First-principles data

According to HSE06+D3(BJ), TaTi2S2Se4 in Cm has a DOS within ~0.2 eV of E_F of 0.343 states/eV per atom.
According to PET-OMAD-S (machine-learned potential), Sc2CuIn3 in P3m1 has an E_form of -0.36 eV atom⁻¹.
At the HISS+SOC level, monoclinic C5H5FIN in No. 11 shows a computed energy band gap of 3.18 eV.
At the Stillinger-Weber (force field) level, monoclinic HgZn2Te3 in No. 8 (Cm order) shows a polycrystalline shear modulus in the Voigt-Reuss-Hill approximation of 19.03 GPa, an isotropic Young's modulus in the Voigt–Reuss–Hill (VRH) scheme of 50.83 GPa, a highest Γ-point phonon frequency of the simulation cell of 270.4 cm^-1, an energy relative to the Cc ordering of 2.511 meV/atom, a Hill-averaged Poisson ratio of 0.336 and a polycrystalline longitudinal sound velocity of 3.418 km/s.
According to DFT-r2SCAN, monoclinic NaAgMnTe2 in No. 8 (at 1.5 GPa) has a length of lattice vector a of 7.778 Å, a unit-cell parameter b of 4.498 Å, a cell length c of 7.525 Å, a ρ of 5.564 g/cc, an average nearest-neighbor distance ⟨d_NN⟩ of 2.828 Å and a shortest Mn–neighbor distance in the first coordination shell of 2.725 Å.
According to DFT-r2SCAN, rhombohedral Ti5Al2C3 in No. 166 has a DOS within ~0.2 eV of E_F of 0.316 states/eV per atom.
At the r²SCAN+D3(BJ)-ATM+SOC level, monoclinic IrCuS4 in No. 10 (remark: doubtful: the gap is so narrow that the bands may be crossed or inverted) shows a computed energy band gap of 0.04 eV.
According to DFT-HSE06, trigonal Ni4Cu5Sn3 in No. 156 (+1% biaxial strain in the (11-20) plane) has a computed energy band gap of 0.00 eV.